Computed values

## Ta2PbO6 in #62, element: Pb
r²SCAN, harmonic results
root-mean-square displacement of Pb along one axis at 298 K by r2SCAN: 0.110 Å